Calculated properties

At the vdW-DF-C09 level, a (110)-oriented tetragonal Sc4ZrZn surface (P4/mmm, No. 123) (4.5 Å thick film) (remark: doubtful: it includes the strain energy of another functional's geometry) shows an E_surf of 1.5 J m⁻².

According to r2SCAN+rVV10, a (11-20)-oriented trigonal RaPbTeO6 surface (P312, No. 149) (11.0 Å thick film) has an ionization potential (IP) of 7.1 eV.

At the r2SCAN level, tetragonal AgCu2SbSe4 (I-42m, No. 121) shows a unit cell dimension a of 5.846 Å and a unit cell dimension c of 11.30 Å.

At the rVV10 level, an atomically thin sheet of orthorhombic ScInTe3 (Cmc21, No. 36) (thickness 1 layer) shows a formation energy per atom of -0.6 eV atom⁻¹.

At the r2SCAN level, W substituting for Mg in MgBi2O6 (P42/mnm) (1 in 4) shows a unit cell dimension a of 4.900 Å, a unit cell dimension c of 10.02 Å, an average bond length at the dopant site (6 nearest neighbors) of 1.939 Å and a ΔV_atom/V_atom of 4.790 %.

According to HSE06, the (110) surface of Sr3Au2Sn (P4/mmm) (5.4 Å film) (remark: doubtful) has an electronic density of states near the Fermi level (within about 0.2 eV) of 0.537 states/eV per atom.

According to vdW-DF2, the V(Rh)^{0} defect in monoclinic Rh2CuAl8 (C2/m, No. 12) (33 atoms per supercell, pure elements as reference) (remark: doubtful: it includes the strain energy of another functional's geometry) has a defect formation enthalpy ΔH_f of 3.2 eV.

At the PET-OMat-S (machine-learned potential) level, Cr3Pt2Au3 (Cmmm) (remark: not the ground state) shows a v_t (polycrystal) of 1.799 km/s and a Debye temperature (elastic) of 238.2 K.

According to DD-r2SCANH, the Te(S) defect (5-fold site) in monoclinic Y2OS2 (P21/c, No. 14) (1-in-16 replacement) has a calculated largest spacing between adjacent energy levels near the Fermi level of 3.697 eV and a calculated energy gap between occupied and unoccupied states of 3.697 eV.

At the PBEsol level, a neutral Zn vacancy (7-fold site) in Ca3RhZn3 (P-1) (28-atom cell) shows a largest displacement magnitude among host-lattice atoms of 0.099 Å.

At the PBEsol+DMFT level, trigonal Co3Ni5Cu2 (P3m1, No. 156) shows a largest local d moment surviving at long times in the paramagnet of 1.008 μ_B and a max. instantaneous d moment of 1.680 μ_B.

Experiment gives AgGaSe2 (I-42d) a = 5.98, c = 10.88 Å (chalcopyrite, 298 K) and a density of 5.84 g/cm³ (chalcopyrite, X-ray). At the PBEsol level, chalcopyrite AgGaSe2 (I-42d, No. 122) shows a unit cell dimension a of 5.924 Å, a unit cell dimension c of 11.15 Å, a ρ of 5.696 g/cm3, an avg. NN distance r_NN of 2.477 Å and an average distance between Ag and its 4 nearest neighbours of 2.600 Å.

According to r2SCAN+D3(BJ), Ga6P3As2Sb (Pm) has a calculated largest spacing between adjacent energy levels near the Fermi level of 0.847 eV and a calculated energy gap between occupied and unoccupied states of 0.847 eV.

According to PBEsol, tetragonal PdNi2Sn (P4/mmm, No. 123) has a formation energy per atom of -0.3 eV atom⁻¹.

According to HSE06, a (11-20)-oriented rhombohedral Pb3CdS2Se2 surface (R-3m, No. 166) (6.2 Å thick film) has an ionization potential (IP) of 5.2 eV.

At the MS0 level, the (110) surface of Ca2Au3Al4Si2 (Cmmm) (12.2 Å film) (remark: doubtful) shows an electronic density of states near the Fermi level (within about 0.2 eV) of 0.365 states/eV per atom.

At the PBEsol level, the (010) surface of PtPdIn (C2/m) (6.2 Å film) shows an E_surf of 1.5 J m⁻².

At the DD-PBE0 level, rhombohedral WO3 (R-3c, No. 167) shows a median of the optical transition energies of 4.801 eV.

At the TASK level, an atomically thin sheet of monoclinic PtS2Cl2 (C2/m, No. 12) (thickness of 4 layers) shows an electron affinity (EA) of 6.3 eV.

At the r2SCAN level, cubic Na3NbSe4 (I-43m, No. 217) shows a formation energy per atom of -1.2 eV atom⁻¹.

At the HSE06 level, tetragonal BaSr2Zn (P4/mmm, No. 123) shows a calculated electronic band gap of 0.0 eV.

At the PET-OMat-S (machine-learned potential) level, tetragonal NiAu4Cu5 (P4/mmm, No. 123) shows a formation energy per atom of 0.0 eV atom⁻¹.

At the r2SCAN+D3(BJ)-ATM+SOC level, the P(Se) defect (next to 2 Cd and 2 Zn) in monoclinic Cd2Zn3Se2Te3 (Cm, No. 8) (1-in-6 replacement) shows a calculated largest spacing between adjacent energy levels near the Fermi level of 1.198 eV and a calculated energy gap between occupied and unoccupied states of 0.000 eV.

When Cu2O (cuprite, Pn-3m) is measured, the electron affinity is 3.1 eV (300 K, approximate value). At the PBEsol level, the (100) surface of Cu2O (Cmcm) (3.7 Å film) shows an electron affinity (EA) of 4.3 eV.

According to HISS+SOC, the (100) surface of SnGeTe2 (Fdd2) (19.4 Å film) has a calculated electronic band gap of 0.6 eV.

At the HSE06 level, a (001)-oriented LiScSi2O6 clinopyroxene surface (C2/c, No. 15) (7.5 Å thick film) shows a calculated direct gap E_g,dir of 4.185 eV.

At the LDA level, Cu substituting for Mg in MgAlNO (Pca21) (1 in 8) shows a total magnetization of the cell of 1 μ_B and a maximum spin magnetic moment on a single atom of 0.479 μ_B.

According to PET-OMat-S (machine-learned potential), triclinic Fe4PdNi7 (P-1, No. 2) has a formation energy per atom of 0.0 eV atom⁻¹.

According to r2SCAN, a (11-20)-oriented trigonal ScTlGeCl6 surface (P312, No. 149) (6.7 Å thick film) has a calculated electronic band gap of 3.8 eV.

According to optB88-vdW, a neutral Se vacancy (next to 3 Ga) in a sheet of InGa3Se3S (48-atom cell) has an ionization potential (IP) of 5.6 eV.

At the r2SCAN+rVV10 level, the V(Co)^{0} defect in rhombohedral Sc4CoPd2Zn (R-3m, No. 166) (32 atoms per supercell, pure elements as reference) shows a defect formation enthalpy ΔH_f of 0.8 eV.

According to PBEsol, a thin (100)-oriented layer of VGeSb (film thickness ~7 Å, plane indexed on the ordered lattice) has a magnetic moment of 0.3 Bohr magnetons per atom.